Simulation summary

(110) AgAl surface (P4/mmm), 10.1 Å thick film | r2SCAN+SOC (remark: doubtful: it includes the strain energy of another functional's geometry) | surface energy 1.0 J/m2
(100) ScZr₂Co surface (Pnma), 15.4 Å thick film | DFT (LDA) (remark: doubtful: it includes the strain energy of another functional's geometry) | surface energy 2.0 J/m2
(112̄0) BaLaNO surface (R3m), 11.3 Å thick film | DFT-r2SCAN | surface energy 0.9 J/m2
(101̄0) MgScGa surface (P6₃/mmc), 16.4 Å thick film | SCAN+rVV10 (remark: doubtful: it includes the strain energy of another functional's geometry) | surface energy 1.8 J/m2
(112̄0) SrIrNiZn surface (R3m), 4.2 Å thick film | HSEsol (remark: doubtful: it includes the strain energy of another functional's geometry) | surface energy 1.3 J/m2
(110) Pd₄NiAl₅ surface (P4/mmm), 6.3 Å thick film | DFT-r2SCAN | surface energy 1.4 J/m2
In2PAs (Pmc21), (010) surface, 7.3 Å film | DFT-HSE06 | surface energy 0.5 J/m2
(101̄0) Y₂Pt₄InGa surface (P3̄m1), 11.5 Å thick film | DFT (LDA) (remark: doubtful: it includes the strain energy of another functional's geometry) | surface energy 1.9 J/m2
(112̄0) BaIrAlO₆ surface (P312), 5.1 Å thick film | MACE-MPA-0+D3(BJ) (machine-learned potential) | surface energy 0.8 J/m2
(110) MgPdAu₆ surface (Fmmm), 4.7 Å thick film | DFT-HSE06 (remark: doubtful: it includes the strain energy of another functional's geometry) | surface energy 0.9 J/m2
(010) BaSr₂FeO₅ surface (Immm), 11.7 Å thick film | SevenNet-l3i5 (machine-learned potential) | surface energy 1.1 J/m2
(101) BaSc₄Al₅ surface (P4/mmm), 13.6 Å thick film | DFT-PBEsol | surface energy 1.3 J/m2
(100) HgGeSe surface (P2₁/m), 7.9 Å thick film | SCAN+rVV10 (remark: doubtful: it includes the strain energy of another functional's geometry) | surface energy 0.3 J/m2
(101̄0) corundum-type diindium trisulfide surface, 3.8 Å thick film | PET-OMAD-S (machine-learned potential) | surface energy 0.2 J/m2
(100) BaFeSi₃ surface (I4mm), 8.5 Å thick film | DFT-r2SCAN (remark: doubtful: it includes the strain energy of another functional's geometry) | surface energy 0.5 J/m2
(100) Sr₂Zn₃As₂O₂ surface (I4/mmm), 8.1 Å thick film | vdW-DF-C09 (remark: doubtful: it includes the strain energy of another functional's geometry) | surface energy 1.2 J/m2
(010) InGa₃PSb₃ surface (P1), 10.7 Å thick film | r2SCAN+SOC (remark: doubtful: it includes the strain energy of another functional's geometry) | surface energy 0.5 J/m2
(112̄0) SrBeSbH surface (P3m1), 4.2 Å thick film | DFT-HSE06 | surface energy 0.7 J/m2
(101̄0) Sc₂S surface (P6₃/mmc), 14.8 Å thick film | DFT-HSE06 (remark: doubtful: it includes the strain energy of another functional's geometry) | surface energy 1.3 J/m2
(110) WRu₃CoSi₅ surface (P4mm), 4.1 Å thick film | DFT-PBEsol | surface energy 1.8 J/m2
anti-CdCl2-type Cs2O (R-3m), (11-20) surface, 10.3 Å film | DFT (LDA) (remark: doubtful: it includes the strain energy of another functional's geometry) | surface energy 0.3 J/m2
SrAuP (P213), (001) surface, 13.1 Å film | HISS (remark: doubtful: it includes the strain energy of another functional's geometry) | surface energy 0.8 J/m2
(100) Sr₃Cr₂O₈ surface (C2), 12.9 Å thick film | DFT-HSE06 (remark: doubtful: it includes the strain energy of another functional's geometry) | surface energy 0.8 J/m2
(010) Cd₃Se₂Te surface (Fdd2), 6.6 Å thick film | bond-order (force field) | surface energy 0.7 J/m2
La2NSeF (C2/m), (110) surface, 7.6 Å film | PET-MAD-S 1.6 (machine-learned potential) (remark: doubtful: the cells may differ in a second way, such as a distortion that only some of them made, so their differences needn't come from the stated change) | surface energy 1.1 J/m2
(101̄0) ScNi₂Sb surface (P6₃/mmc), 10.9 Å thick film | DFT-r2SCAN | surface energy 1.9 J/m2
MgHf5Ir6 (Immm), (001) surface, 19.6 Å film | DFT-r2SCAN | surface energy 2.1 J/m2
Ag2GeS3 (Cc), (010) surface, 6.0 Å film | MACE-MPA-0 (machine-learned potential) | surface energy 0.3 J/m2
NbCu2 (I4/mmm), (100) surface, 5.4 Å film | vdW-DF3-opt2 (remark: doubtful: it includes the strain energy of another functional's geometry) | surface energy 2.4 J/m2
(100) Mg₂Sn₅ surface (P4/mbm), 10.4 Å thick film | DFT-PBEsol | surface energy 0.5 J/m2
Y2ZnSn (P21/m), (001) surface, 7.9 Å film | SOGGA (remark: doubtful: it includes the strain energy of another functional's geometry) | surface energy 1.4 J/m2
(100) Ag₂F₅ surface (C2/c), 13.5 Å thick film | HSEsol (remark: doubtful: it includes the strain energy of another functional's geometry) | surface energy -0.3 J/m2